{"formula": "GaP", "case": "Si_{Ga}–Si_{Ga} complex, charge +1, spin 1/2, about C2v symmetry, nucleus: P with 1 Si at 2.27 Å and 3 Ga at 2.37 to 2.39 Å, 2.27 Å from the atom with the most spin, mean of 2 alike", "xc": "DD-PBE0 on HSE06 geometries", "remark": "the isotropic part lacks core polarization", "³¹P Fermi contact hyperfine constant [MHz]": 245, "³¹P anisotropic hyperfine coupling constant b (A∥ = a + 2b) [MHz]": 13.7}
{"formula": "Al7BN8", "sg": "Cm", "case": "Pb_{Al}, ordered compound, not a random alloy, Wyckoff site 4b, 4 × N at d_avg = 1.90 Å", "xc": "G0W0 from r²SCAN + r²SCAN relaxation energies", "remark": "spin-orbit coupling matters here, and is left out; the host's gap may be too narrow; not converged with the cell's size; not checked against measurements", "trap level Et − Ev (+1/0) [eV]": 3.48, "trap level Et − Ev (0/-1) [eV]": 3.71}
{"formula": "gaseous NiH(dmamp)⁺", "case": "doublet, cation of: (1-dimethylamino-2-methyl-2-propoxo)hydridonickel", "xc": "ωB97X-D3(BJ)", "center–ligand internuclear distance R(Ni–H) [Å]": 1.430, "R_Ni–O [Å]": 1.741, "R_Ni–N [Å]": 1.981, "H–Ni–N angle [deg]": 101, "H–Ni–O angle [deg]": 83, "N–Ni–O angle [deg]": 97}
{"formula": "shorted MFM stack of RuAl(110)/o-Hf0.5Zr0.5O2(001) (Pca21)/RuAl(110)", "case": "8 cation planes thick, ordered alloy, CsCl-type RuAl strained to fit the film, abrupt single-domain model, polarization counted from cubic fluorite, with 1/2 O added for each outermost cation at its top interface", "xc": "PBEsol with a finer k-mesh on r²SCAN+rVV10 geometries", "remark": "not checked against measurements", "up-polarity energy with respect to down polarity [J/m²]": -0.23}
{"formula": "tetragonal PbTiO3", "case": "C_{O}, 2c Wyckoff site, 2 Ti neighbors, mean distance 1.97 Å", "xc": "DD-RSH-CAM", "highest stable charge state [e]": 6}
{"formula": "GaN(10-10) (clean surface)", "case": "surface N atom (bonded to 3 Ga, and to C of the adsorbate; 0.1 Å below the adsorbate-free surface's top heavy atom) beside intact adsorbed CoCp(CO)2, surface coverage 1.01 nm⁻²", "xc": "r²SCAN on r²SCAN+rVV10 geometries", "net Bader charge of the nitrogen atom in the ground state [e]": -1.50, "Bader charge of N with the core hole (hole charge included) [e]": -1.32}
{"formula": "the aqueous cleavage of the Si-O bond of Si(OSiH3)(CH3)2-OSiH3 (a cluster model of a low-k organosilicate) by F⁻", "case": "3 further explicit waters, etchant at 1 mol/L, associative path", "xc": "ωB97M-V/SMD//B3LYP-D4", "remark": "this method missed its lab check", "ΔG of the reactant complex vs. separated reactants (25 °C) [kJ/mol]": 39.1, "Gibbs free energy change for forming the intermediate adduct from the separated reactants at 25 °C [kJ/mol]": 64.0, "ΔG of TS2 vs. separated reactants (Si–O cleavage, 25 °C) [kJ/mol]": 82.4, "Gibbs energy ΔG of the post-reactive complex relative to the reactants at infinite separation (25 °C) [kJ/mol]": 57.2}
{"formula": "the reaction Ir(hfac)(CO)2* → Ir(hfac)(CO)* + CO* on Ir(111) precovered with 11.2 Al per nm²", "case": "1.61 nm² cell, hfac: hexafluoroacetylacetonate", "xc": "RPBE//rev-vdW-DF2", "remark": "the surface itself rearranges; the search may have missed a lower arrangement of the layer; it binds differently on the clean surface", "change in transition-state energy from the clean surface, with both energies relative to the gas [eV]": -2.72}